{"formula": "MgPb2S2Se", "sg": "I4/mmm", "xc": "PBEsol", "formation enthalpy [eV per atom]": -0.77}
{"formula": "K2SrOsO6", "sg": "Fm-3m", "xc": "r2SCAN+D3(BJ)", "remark": "doubtful", "static dielectric constant": 16.9}
{"formula": "S3Se2TeTl3Y3", "sg": "Cm", "xc": "PBEsol", "bulk modulus B [GPa]": 44}
{"formula": "Cd5S3SeTe2Zn", "sg": "Cm", "xc": "Stillinger-Weber (force field)", "transverse sound velocity vt of the polycrystalline aggregate [km s⁻¹]": 2.424, "elastic-constant Debye temperature TD [K]": 266.7}
{"formula": "LaAg2Si2", "sg": "Fmmm", "xc": "MS0", "density of states within about 0.4 eV of the Fermi energy [states/eV per atom]": 0.236}
{"formula": "Ba2CuSeO6", "sg": "Fm-3m", "xc": "r2SCAN", "remark": "without LO-TO splitting", "highest-frequency Γ mode without LO–TO splitting [cm^-1]": 566}
{"formula": "Nb3Pd4Ta", "sg": "I4/mmm", "xc": "PBEsol", "density of states within about 0.4 eV of the Fermi energy [states/eV per atom]": 0.735, "highest Γ-point phonon frequency of the simulation cell [cm^-1]": 241.4, "formation energy referenced to the P4/mmm phases of NbPd and TaPd [meV per atom]": -2.135}
{"formula": "O2Sc2Se", "sg": "P-3m1", "case": "uniaxial [0001] strain of -3%", "xc": "r2SCAN", "average strain perpendicular to the loading direction [%]": 0.894}
{"formula": "L12 Pt3Ti", "case": "at p = 8 GPa", "xc": "r2SCAN", "density of states within about 0.2 eV of the Fermi energy [states/eV per atom]": 0.348, "average Fermi velocity [10⁵ m/s]": 2.913}
{"formula": "GeHf2O8Si", "sg": "Cmm2", "xc": "mTASK", "directionally averaged hole effective mass (harmonic mean) [mₑ]": 2.067}
{"formula": "BeS2Se2Zn3", "sg": "Amm2", "xc": "GLLB-SC", "average electron effective mass [mₑ]": 0.21}
{"formula": "Ag5Al", "sg": "P-62m", "xc": "LDA+SOC", "remark": "doubtful: it includes the strain energy of another functional's geometry", "formation enthalpy [eV per atom]": -0.06}
{"formula": "In3AlSe6", "sg": "R3", "xc": "r2SCAN", "remark": "without LO-TO splitting", "highest-frequency Γ mode without LO–TO splitting [cm^-1]": 253}
{"formula": "GeHf2N", "sg": "P63/mmc", "case": "biaxial ε∥ = -2.4%, (0001) plane", "xc": "SevenNet-l3i5 (machine-learned potential)", "lowest optical-branch frequency at the BZ center (negative for an imaginary mode) [cm^-1]": 47.25}
{"formula": "MgO2Zn", "sg": "C2/m", "case": "uniaxial [010] strain of -3%", "xc": "LDA", "volume per atom [Å³ per atom]": 9.1}
{"formula": "CaTiAu2Ge", "sg": "I-4m2", "xc": "PBEsol", "volume per atom [Å³ per atom]": 19.7}
{"formula": "AgBa2Br6Rb", "sg": "R3", "xc": "mBEEF", "computed smallest direct gap [eV]": 3.982}
{"formula": "Al4AsSb3", "sg": "P3m1", "xc": "BEEF-vdW", "c13 [GPa]": 23.46, "c33 [GPa]": 112.2, "c44 [GPa]": 24.30, "Poisson's ratio (Hill)": 0.256, "Vickers hardness predicted by an empirical model [GPa]": 4.513, "polycrystalline P-wave velocity [km s⁻¹]": 4.800}
{"formula": "InO4Os", "sg": "P21/c", "xc": "r2SCAN", "magnetic moment per atom [μB per atom]": 0.40}
{"formula": "Cd3HgTi4", "sg": "I4/mmm", "xc": "r2SCAN", "formation enthalpy [eV per atom]": -0.08}
{"formula": "AlCaNi3Zn", "sg": "P2/m", "case": "uniaxial [100] strain of -1.5%", "xc": "PET-OMat-S (machine-learned potential)", "remark": "without LO-TO splitting", "highest-frequency Γ mode without LO–TO splitting [cm^-1]": 370}
{"formula": "ZrPdNiAl", "sg": "F-43m", "xc": "SevenNet-0 (machine-learned potential)", "volume per atom [Å³ per atom]": 15.7}
{"formula": "GeMgO8Zn5", "sg": "Immm", "xc": "HSE06", "computed band gap [eV]": 3.45}
{"formula": "AgBa4Cu3Mg4", "sg": "I4mm", "xc": "rVV10", "remark": "doubtful: it includes the strain energy of another functional's geometry", "formation energy referenced to the P4/nmm phases of BaMgCu and BaMgAg [meV per atom]": 3.743}
{"formula": "Br3I", "sg": "P-1", "case": "at p = 2 GPa", "xc": "LDA", "remark": "without LO-TO splitting", "highest-frequency Γ mode without LO–TO splitting [cm^-1]": 220}
{"formula": "B6Mo2Sc", "sg": "P6/mmm", "xc": "r2SCAN", "volumetric mass density [g/cm³]": 6.221, "⟨dNN⟩ [Å]": 1.978, "unit-cell edge length a [Å]": 5.318, "unit-cell edge length c [Å]": 3.288, "mean bond length between the Mo site and its 12 nearest neighbours [Å]": 2.415}
{"formula": "orthorhombic tin monosulfide", "sg": "Pnma", "case": "uniaxial [001] strain of -1%", "xc": "PBEsol", "remark": "doubtful: it relaxed to a cell whose proportions differ from the given one's by over 8%; without LO-TO splitting", "highest-frequency Γ mode without LO–TO splitting [cm^-1]": 275}
{"formula": "SrO", "sg": "P42/mnm", "lab value": "SrO (Fm-3m): band gap 6.0 eV", "xc": "evGW0@r2SCAN", "computed band gap [eV]": 3.92}
{"formula": "C2Sc3", "sg": "R-3c", "xc": "HSE06", "density of states within about 0.2 eV of the Fermi energy [states/eV per atom]": 0.535}
{"formula": "Hg2MgTe3", "sg": "P3m1", "xc": "M06", "computed smallest direct gap [eV]": 1.172}
{"formula": "hexagonal Al4C4Si", "xc": "r2SCAN+D3(BJ)-ATM", "static dielectric constant": 14.3}
{"formula": "GaNV3", "sg": "Cmcm", "xc": "optPBE-vdW", "density of states within about 0.4 eV of the Fermi energy [states/eV per atom]": 0.823}